Simulation summary

Task: estimate the r²SCAN result for a recoiling N atom in boron nitride (BN) [F-43m, No. 216] (bonded to 4 B, 184-atom cell at 0 K, kicked about 3° off [110], 33° from pointing at a bonded neighbour, on a line that passes 0.1 Å from the N atom 2.5 Å ahead, one trajectory after a recoil of 29.7 eV) (remark: not checked against measurements).
Answer: stored energy of the relaxed damage 14.58 eV

Task: estimate the HSE06 ΔSCF result for a Si atom (bonded to 3 O at 1.63 to 1.65 Å and 1 Si at 2.36 Å; 1.5 Å from the defect's centre; 4.3 Å into the amorphous SiO2 from the interface at the N face (000-1) of GaN) at an O vacancy (charge 0; 4.1 Å into the amorphous SiO2 from the interface at the N face (000-1) of GaN) in a stack of GaN with SiO2 films on its polar faces (remark: atoms' shifts narrowly missed their lab check; one small model of the interface; the frozen core made Si's shifts 12% too large in test molecules).
Answer: silicon 2p binding energy minus its average over the interior of the amorphous SiO2 lacking the defect -0.83 eV

Task: estimate the rev-vdW-DF2 result for gaseous Cd2(C7H14NS2)4 (C7H14NS2 has SMILES CC(C)N(C(=S)[S-])C(C)C) (from the crystal with space group P21/c, 2 formula units per primitive cell).
Answer: electric dipole moment 0.00 D, lowest harmonic vibrational frequency 7 cm^-1 and mean Cd-S bond length 2.647 Å

Task: estimate the HISS + transition-state theory with a kT/h prefactor result for DB_N (Si–N–Si site) in the vicinity of the SiO2-on-Si3N4 interface (6.6 Å into the amorphous Si3N4 from interface 2, total charge 0, reaction: N-H → bare N + H on a nearby anion) (remark: one path at one site in one model; not checked against measurements).
Answer: order of magnitude, log10(k/s⁻¹), of the forward rate with zero-point vibrational energy correction at 125 °C -8.6 and order of magnitude, log10(k/s⁻¹), of the forward rate with zero-point vibrational energy correction at 400 °C 0.4

Task: estimate the ωB97M-V//ωB97X-D3(BJ) result for the gas-phase protolysis MoCp2Cl2 + HI → MoCpCl2I + CpH (remark: this method missed its lab check on activation energies).
Answer: relative enthalpy ΔH of the singlet TS in step 2 of 2 at 298 K (separated reactants as zero) 138.1 kJ mol⁻¹

Q: What does r²SCAN-D4//ωB97X-D3(BJ) give for the gas-phase ligand exchange SnH(CH3)3 + SiH4 → SnH2(CH3)2 + SiH3CH3 (remark: not checked against measurements)?
A: The activation enthalpy at 298 K relative to the separated reactants on the singlet surface is 242.7 kJ mol⁻¹.

Q: What does r²SCAN + T-matrix and Boltzmann transport give for interstitial magnesium in aluminum antimonide (AlSb) [F-43m, No. 216] (charge +2, no free-carrier scattering, 1e20 defects/cm³) (remark: this method missed its lab check on dopants that give free carriers; the defect's scattering is probably a little low)?
A: The mean defect-induced phonon scattering rate at 0.5 THz is 0.013 ns⁻¹, the mean defect-induced phonon scattering rate at 1 THz is 0.36 ns⁻¹, the mean defect-induced phonon scattering rate at 1.5 THz is 4.8 ns⁻¹, the mean defect-induced phonon scattering rate at 2 THz is 24 ns⁻¹ and the mean defect-induced phonon scattering rate at 3 THz is 67 ns⁻¹.

Q: What does r²SCAN+rVV10 on rescaled PBEsol geometries give for a kink in the step along [1-10] on the (110) surface of iridium (Ir) [Fm-3m, No. 225] (unreconstructed, from the vicinal (10 11 -2) surface with kinks 10.8 Å apart and terraces 10.1 Å wide) (remark: this method missed its lab check; not converged with the slab's thickness or the k-mesh)?
A: The average thermal kink spacing estimated at 25 °C for non-interacting kinks is 150000 nm, the average thermal kink spacing estimated at 200 °C for non-interacting kinks is 870 nm and the average thermal kink spacing estimated at 400 °C for non-interacting kinks is 65 nm.

Q: What does PBEsol give for HfO2 (polar orthorhombic Pca2₁) doped with Sc on 6.25% of the cation sublattice and charge-balanced by vacancies on 1.56% of O sites ((001) film at 0% biaxial strain, one quasi-random Hf30Sc2O63 cell, uniform polarization reversal with the polar and spacer layers swapping roles) (remark: not checked against measurements)?
A: The total energy change on polarization reversal with the dopant configuration frozen is 12.7 meV per formula unit and the spontaneous polarisation along c, taken as half the switched charge is 50.5 μC/cm².

Task: estimate the PBEsol result for Cl on S's site next to interstitial H in 2H-WS2 [P63/mmc] (2H polytype, at the measured lattice, charge 0, Cs symmetry, local vibrational mode: the 2nd highest of 6, a bend or wag of H across its bonds to W and Cl).
Answer: ω_harm 744 cm^-1

Task: estimate the PBEsol on HSE06 geometries result for As on Si's site next to Ga on Si's site in alpha-quartz SiO2 [P3221] (charge -1, spin 1/2, about C1 symmetry, nucleus: O with 1 Si at 1.62 Å and 1 As at 1.84 Å, 1.84 Å from the atom with the most spin) (remark: this charge is never the stable one).
Answer: isotropic hyperfine parameter a for ¹⁷O -108 MHz, uniaxial hyperfine constant b of the oxygen-17 nucleus (A∥ = a + 2b) -38.0 MHz, nuclear quadrupole coupling constant of ¹⁷O -5.34 MHz and Voronoi atomic spin population ρ 0.230 electrons

Task: estimate the r²SCAN on r²SCAN+rVV10 geometries result for a surface Zr atom (bonded to 6 O, and to N of the adsorbate; 0.8 Å below the adsorbate-free surface's top heavy atom) beside reacted Ta(NtBu)(NEt2)3 (split into C12H29N3Ta (on O and Zr) and C4H10N (on Zr)) on clean m-ZrO2(-111) (coverage 0.56 per nm²) (remark: other products may be lower).
Answer: ground-state Bader charge of Zr 2.63 e and Bader atomic charge q(Zr) in the core-hole final state, hole charge counted 2.63 e

Q: What does r²SCAN give for an O atom (bonded to 2 Ga and 1 Zn at 1.83 to 2.02 Å) in amorphous indium gallium zinc oxide with an atomic ratio of In:Ga:Zn = 1:2:1 (defect-free, quenched sample 6) (remark: such values missed their lab check; a learned potential made the glass)?
A: The ¹⁷O NMR quadrupolar coupling parameter C_Q is 5.29 MHz and the quadrupolar asymmetry is 0.59.

Task: estimate the r²SCAN result for ZrO2 (polar orthorhombic Pca2₁) doped with Lu on 6.25% of the cation sublattice and charge-balanced by vacancies on 1.56% of O sites ((111) film at +2% biaxial strain, one quasi-random Zr30Lu2O63 cell, lowest unconstrained path found for polarization reversal in 32 formula units) (remark: not checked against measurements).
Answer: ferroelectric switching barrier 11.0 meV per formula unit

Q: What does r²SCAN+rVV10 on rev-vdW-DF2 geometries give for an ordered monolayer of the thiol C12H23F3S (R-SH → RS* + H*, R = 12,12,12-trifluorododecyl, H* on a surface anion) on pristine AlN(10-10) (remark: not checked against measurements; a small difference, which magnifies errors)?
A: The grafting energy per additional molecule between grafting densities of 2.59 and 3.24 nm⁻² (negative = favourable) is -4.2 eV and the grafting energy per additional molecule between grafting densities of 3.24 and 4.32 nm⁻² (negative = favourable) is -4.1 eV.

Task: estimate the rev-vdW-DF2 result for Ru interstitial within a freestanding 2H-WSe2 monolayer (remark: the same atoms are lower as another defect; not checked against measurements).
Answer: binding energy of the free neutral atom to the sheet (positive if bound) 2.54 eV